Calculated properties

bilayer of GaSe-type Ga2SeTe (Se-Ga-Ga-Te from the bottom) on GaSe-type Ga2SeTe (Te-Ga-Ga-Se from the bottom) midway between AbbA BccB and AbbA CaaC stacking, atomic planes listed from the bottom, A/B/C for anions and a/b/c for cations by optB86b-vdW (remark: not checked against measurements; sensitive to the choice of valence shells) → relative energy with respect to AbbA BccB stacking 18.89 meV per unit cell, interlayer spacing d (between the facing atomic planes) 3.273 Å
a bilayer of GaSe-type GaInTe2 (Te-In-Ga-Te from the bottom) on GaSe-type GaInTe2 (Te-Ga-In-Te from the bottom) midway between AbbA BccB and AbbA CaaC stacking, sites lettered from the bottom, anions in capitals by r²SCAN+rVV10 (remark: not checked against measurements) → relative energy with respect to AbbA BccB stacking 18.56 meV per unit cell, interlayer spacing d (between the facing atomic planes) 3.582 Å
parallel bilayer of GaSe-type AlS on GaS in AbbA AbbA stacking, bottom-up stacking notation, uppercase anions, strained into a commensurate 1×1 cell by LDA (remark: not checked against measurements) → relative energy with respect to AbbA BccB stacking 47.95 meV per unit cell, interlayer spacing d (between the facing atomic planes) 3.713 Å, electrostatic potential difference (vacuum above minus vacuum below) 9.7 mV